Rb2SiAs2 [#72] | DFT (PBE) | calculated density 3.46 g cm⁻³ | formation energy with respect to competing phases -102 meV per atom | atomization energy per atom 2.86 eV per atom
Ba2PtPo6 [Fm-3m] | r²SCAN+rVV10 | calculated density 9.18 g cm⁻³ | formation energy with respect to competing phases 160 meV per atom | atomization energy per atom 3.57 eV per atom | density of states at the Fermi level 0.68 per eV per atom
Mn3Fe4Pd8Al9 [#123] | DFT (r2SCAN) | calculated density 7.52 g cm⁻³ | formation energy with respect to competing phases 73 meV per atom | atomization energy per atom 4.47 eV per atom | density of states at the Fermi level 0.33 per eV per atom
cesium lithium molybdate (CsLiMoO4) [#216] | DFT (r2SCAN) | calculated density 3.34 g cm⁻³ | atomization energy per atom 5.07 eV per atom
CaBiO2Cl [#11] | r²SCAN+U | calculated density 5.30 g cm⁻³ | formation energy with respect to competing phases 18 meV per atom
defect chalcopyrite zinc thiogallate | r²SCAN+D4 | calculated density 3.84 g cm⁻³ | formation energy with respect to competing phases -32 meV per atom [experimental value: density 3.8 g/cm³ (defect chalcopyrite, structure uncertain)]
Na2UO4 [Pbam] | DFT (r2SCAN) | calculated density 5.97 g cm⁻³ | formation energy with respect to competing phases -28 meV per atom | atomization energy per atom 5.53 eV per atom [experimental value: Na2UO4 (orthorhombic, Fmmm): density 5.51 g/cm³]
LaPtH5 [Amm2] | DFT (r2SCAN) | calculated density 7.55 g cm⁻³ | formation energy with respect to competing phases 47 meV per atom | atomization energy per atom 3.53 eV per atom
TlAgF6 [P42/m] | DFT (r2SCAN) | calculated density 4.90 g cm⁻³ | formation energy with respect to competing phases 40 meV per atom | atomization energy per atom 2.82 eV per atom
infinite-layer CaFeO2 [#123] | DFT (PBE) | calculated density 4.46 g cm⁻³ | formation energy with respect to competing phases 61 meV per atom | atomization energy per atom 5.25 eV per atom | density of states at the Fermi level 0.49 per eV per atom
CdHfF6 [#225] | r²SCAN+U | calculated density 4.48 g cm⁻³ | formation energy with respect to competing phases 24 meV per atom
LiCa2OsO6 [#14] | DFT (r2SCAN) | calculated density 5.45 g cm⁻³ | formation energy with respect to competing phases -43 meV per atom | atomization energy per atom 5.32 eV per atom | density of states at the Fermi level 0.26 per eV per atom
Gd2OSe2 [#62] | r²SCAN+rVV10 | calculated density 7.25 g cm⁻³ | formation energy with respect to competing phases 7 meV per atom | atomization energy per atom 6.14 eV per atom
CsSrCl3 [Pnma] | r²SCAN+rVV10 | calculated density 3.31 g cm⁻³ | formation energy with respect to competing phases 29 meV per atom | atomization energy per atom 4.02 eV per atom
Ta3CoB6 [#38] | DFT (PBE) | calculated density 11.69 g cm⁻³ | formation energy with respect to competing phases 33 meV per atom | atomization energy per atom 7.32 eV per atom | density of states at the Fermi level 0.23 per eV per atom
Lu(SeO3)F [#11] | DFT (r2SCAN) | calculated density 5.56 g cm⁻³ | formation energy with respect to competing phases 2 meV per atom | atomization energy per atom 5.25 eV per atom
LaZrPN4 [#63] | r²SCAN+rVV10 | calculated density 5.89 g cm⁻³ | atomization energy per atom 6.22 eV per atom
YSbF8 [P42/mmc] | DFT (PBE) | calculated density 2.90 g cm⁻³ | formation energy with respect to competing phases -16 meV per atom | atomization energy per atom 4.58 eV per atom
NaPbF3 [#161] | DFT (r2SCAN) | calculated density 6.04 g cm⁻³ | formation energy with respect to competing phases 19 meV per atom | atomization energy per atom 4.00 eV per atom
Cs5Co2O6(O3) [#1] | r²SCAN+U | calculated density 4.26 g cm⁻³ | formation energy with respect to competing phases 79 meV per atom
CaBiF7 [Cmcm] | DFT (r2SCAN) | calculated density 3.85 g cm⁻³ | formation energy with respect to competing phases -31 meV per atom | atomization energy per atom 3.91 eV per atom
KMo2Br7 [#59] | r²SCAN+rVV10 | calculated density 4.52 g cm⁻³ | formation energy with respect to competing phases 95 meV per atom | atomization energy per atom 3.26 eV per atom
Y2NiSi2 [#12] | DFT (r2SCAN) | calculated density 5.14 g cm⁻³ | atomization energy per atom 5.30 eV per atom | density of states at the Fermi level 0.46 per eV per atom
LiLaH3 [#221] | DFT (PBE) | calculated density 4.59 g cm⁻³ | formation energy with respect to competing phases 105 meV per atom | atomization energy per atom 2.97 eV per atom | density of states at the Fermi level 0.40 per eV per atom